DFT results

α-Zn3P2 (P4_2/nmc, tetragonal) / HSE06 / calculated least direct gap 1.22 eV [expt.: band gap = 1.5 eV (300 K, direct)]
Ni4NdCa3 (P-6m2, hexagonal) / r2SCAN / elongation of the equilibrium shape 1 / flatness of the equilibrium shape 2.17 / share of the equilibrium shape on its main form of face 43 % / mean surface energy of the equilibrium shape 0.73 J/m² / formation energy of a 5 nm particle 0.002 eV per atom / sphericity of the equilibrium shape 0.85